Crystal & Symmetry & Case & Functional & Remark & Result & measured \\
\hline
Sc2Ni3Be & P63/mmc & - & DFT-r2SCAN & - & density 5.81 g/cm³; energy above competing phases -2 meV/atom; cohesive energy 4.78 eV/atom; states at Fermi level 0.59 per eV per atom & - \\
LaMoO$_{3}$ & Pnma & couplings: orders-hse06, transition: Néel, kelvin: 300 & HSE06 fit to orders, Monte Carlo & classical, and 660 K with the quantum factor & Néel temperature by the fit to orders in HSE06 395 K & - \\
In2TeS4 & I4/m & - & r2SCAN+rVV10 & - & net magnetic moment 0.00 μB/atom & - \\
Li$_{2}$SiSe$_{3}$ & Cmc2$_{1}$ & - & r2SCAN+D4 & - & density 3.40 g/cm³; energy above competing phases 6 meV/atom & - \\
orthorhombic perovskite terbium orthoferrite(121) & - & - & r2SCAN+U & 4f levels left out & ionization energy 6.01 eV & - \\
Ag$_{6}$VF$_{12}$(11$\bar{2}$0) & R$\bar{3}$ & - & DFT-r2SCAN & - & surface energy 0.28 J/m2 & - \\
Gd$_{3}$BiO$_{3}$ & C2/m & - & DFT-r2SCAN & - & free path beyond which half of the heat is carried at 300 K by the Boltzmann equation in r2SCAN 26.7 nm; share of the heat-carrying phonons' scattering that is by four-phonon collisions at 300 K by the Boltzmann equation in r2SCAN 9.5 % & - \\
In$_{3}$VO$_{6}$ & R$\bar{3}$ & temperature: 300 & Boltzmann equation in PET-OMat, on a structure that the potential relaxed and DFT didn't & without scattering by spins & mean lattice thermal conductivity at 300 K by the Boltzmann equation in a learned potential 7.43 W/(m K); lattice thermal conductivity in its best direction at 300 K by the Boltzmann equation in a learned potential 7.98 W/(m K); lattice thermal conductivity in its worst direction at 300 K by the Boltzmann equation in a learned potential 6.32 W/(m K); ratio of the best direction's lattice thermal conductivity to the worst's at 300 K by the Boltzmann equation in a learned potential 1.26; mean lattice thermal conductivity with one isotope of each element at 300 K by the Boltzmann equation in a learned potential 7.43 W/(m K); lattice thermal conductivity along a at 300 K by the Boltzmann equation in a learned potential 7.98 W/(m K) & - \\
MnP-type rhodium monoarsenide(210) & - & - & DFT-PBEsol & - & surface energy 1.06 J/m2 & - \\
MgMnF$_{6}$ & R$\bar{3}$ & - & r2SCAN+U & - & density 3.43 g/cm³; energy above competing phases -85 meV/atom & density = 3.39 g/cm³ (LiSbF6 type, X-ray density) \\
Fe2CoAl & Immm & (010) surface & DFT-r2SCAN & - & work function 4.90 eV & - \\
InTi$_{3}$N$_{2}$ & P6$_{3}$/mmc & spin-orbit: if heavy & DFT-r2SCAN & - & resistivity at 300 K of a square wire 8 nm wide in r2SCAN, with any correction for spin-orbit coupling 95.9 μΩ cm & - \\
LaIrGe$_{2}$ & Cmcm & - & DFT-r2SCAN & - & net magnetic moment 0.00 μB/atom & - \\
AuTaO$_{4}$ & P$\bar{1}$ & - & r2SCAN+U & - & volume 13.1 Å³/atom & - \\
MgTi$_{4}$N$_{5}$ & C2/m & spin-orbit: if heavy & DFT-r2SCAN & - & logarithmic mean energy of the phonons that couple in r2SCAN, with any correction for spin-orbit coupling 33.5 meV; London penetration depth without defects in r2SCAN, with any correction for spin-orbit coupling 55 nm; coherence length without defects in r2SCAN, with any correction for spin-orbit coupling 34 nm; spread of the superconducting gap over the Fermi surface in r2SCAN, with any correction for spin-orbit coupling 38 %; product of λ and the phonons' mean square energy in r2SCAN, with any correction for spin-orbit coupling 1270 meV² & - \\
sulvanite-type copper vanadium telluride & - & - & r2SCAN+rVV10 & - & volume 25.1 Å³/atom & - \\